PBEsol gives the band of the wag of PH2 bonded to Ge (one mode per cell) at the reacting site after the step PH3(g) → PH2* + H* (at the two atoms of one dimer (bare Ge and bare Ge)) on adsorbate-free Si(001)-(2x1) (cell area 2.4 nm²) (remark: not checked against measurements; the product may have lower forms) a surface-normal component of the infrared intensity per cell of 1.5 km/mol.